First-principles data

Calculations on Zr2IrAuSn2 [R3m] with DFT-PBEsol yield a length of lattice vector a of 4.509 Å, a unit-cell parameter c of 22.02 Å, a density of 10.39 g/cm^3, an average nearest-neighbor distance of 2.704 Å and a shortest interatomic distance of 2.625 Å. Calculations on the (0 0 1) facet of clausthalite (lead monoselenide) (9.4 Å thick film) with DFT (r2SCAN) yield an average nearest-neighbor distance of 2.986 Å, a vertical distance between the film's topmost and bottommost nuclei of 6.033 Å and a shortest interatomic distance of 2.957 Å. Calculations on Ti2Nb2CN3 [I4/mmm] with DFT (r2SCAN) yield an average DOS within approximately ±0.4 eV of the Fermi level of 0.410 states/eV per atom. With optB88-vdW, we obtain for a P-for-C substitution (P_C) in HfZr3CN3 [P3m1] (substituted fraction x = 1/4) (remark: doubtful: it includes the strain energy of another functional's geometry) an energy of substitution of 1.2 eV. Calculations on the (0 1 0) facet of AlBNAs [Cm] (6.6 Å thick film) with DFT (r2SCAN) yield an E_vac − E_CBM of 3.9 eV. With PBE0, we obtain for Cs2PbGeI6 [P4/m] a theoretical bandgap of 2.3 eV. With PET-OMat-S (machine-learned potential), we obtain for Sn3Si8Ge [P31m] a bulk modulus B_0 of 64 GPa. With rVV10, we obtain for a sheet of HfZrO4 [C2/m] (2 layers) an ionization energy of 8.0 eV.